Computed values

Lu$_{6}$NpO$_{12}$ (space group No. 148) by r2SCAN -> d$_{NN}$(Np–O) 2.07 Å, d$_{NN}$(Lu–O) 2.16 Å
Cu$_{5}$Ge$_{2}$ (space group No. 160) by r2SCAN -> NN Cu–Cu separation 2.41 Å, d$_{NN}$(Cu–Ge) 2.42 Å
HfCu4Si2 (space group P42/mnm) by r2SCAN -> d$_{NN}$(Cu–Si) 2.34 Å, d$_{NN}$(Hf–Si) 2.83 Å
TaFeCoNi (space group Pmmm) by r2SCAN -> d$_{NN}$(Fe–Ni) 2.57 Å, d$_{NN}$(Ta–Co) 2.57 Å
CsLiRuF$_{6}$ (space group No. 149) by r2SCAN -> d$_{NN}$(Ru–F) 1.93 Å, d$_{NN}$(Li–F) 2.04 Å, d$_{NN}$(Cs–F) 2.96 Å
RbK2Pb2F7 (space group C2/m) by r2SCAN -> d$_{NN}$(Pb–F) 2.30 Å, d$_{NN}$(K–F) 2.54 Å, d$_{NN}$(Rb–F) 2.90 Å
(H$_{3}$O)ReO$_{4}$ (space group No. 2) by r²SCAN+rVV10 -> d$_{NN}$(O–H) 1.00 Å, d$_{NN}$(Re–O) 1.71 Å
Sm2CF2 (space group P-3m1) by r2SCAN -> d$_{NN}$(Sm–F) 2.45 Å, d$_{NN}$(Sm–C) 2.59 Å
YMg$_{14}$Fe (space group No. 38) by r2SCAN -> d$_{NN}$(Mg–Fe) 2.96 Å, NN Mg–Mg separation 2.99 Å, d$_{NN}$(Y–Fe) 3.13 Å
C$_{6}$H$_{8}$Cl$_{2}$O$_{4}$Pb$_{2}$ (space group No. 14) by r²SCAN+rVV10 -> d$_{NN}$(H–C) 1.09 Å, d$_{NN}$(C–O) 1.27 Å, d$_{NN}$(Pb–O) 2.62 Å, d$_{NN}$(Pb–Cl) 2.98 Å
Eu$_{2}$Mg$_{3}$H$_{10}$ (space group No. 12) by r2SCAN -> d$_{NN}$(Mg–H) 1.85 Å, d$_{NN}$(Eu–H) 2.42 Å
Zr$_{5}$ZnIn$_{3}$ (space group No. 193) by r2SCAN -> d$_{NN}$(Zr–Zn) 2.78 Å, d$_{NN}$(Zr–In) 2.95 Å, NN Zr–Zr separation 2.97 Å
Dy$_{3}$SbO$_{3}$ (space group No. 12) by r2SCAN -> d$_{NN}$(Dy–O) 2.19 Å, d$_{NN}$(Dy–Sb) 3.16 Å
C20H19Br (space group Pc) by r²SCAN+rVV10 -> d$_{NN}$(C–H) 1.08 Å, NN C–C separation 1.34 Å, d$_{NN}$(C–Br) 1.91 Å
Sc$_{5}$InAl$_{2}$ (space group No. 140) by r2SCAN -> NN Al–Al separation 2.70 Å, d$_{NN}$(Sc–Al) 2.90 Å, d$_{NN}$(Sc–In) 3.09 Å
YSc2B6 (space group P6/mmm) by r2SCAN -> NN B–B separation 1.78 Å, d$_{NN}$(Sc–B) 2.59 Å, d$_{NN}$(Y–B) 2.62 Å